Calculated properties

compound  symmetry  theory  remark  mixing energy relative to Ba2NiMoO6 and Sr2NiMoO6 in the Fm-3m structure [meV atom⁻¹]
BaMoNiO6Sr  F-43m  LDA  doubtful: it includes the strain energy of another functional's geometry  7.594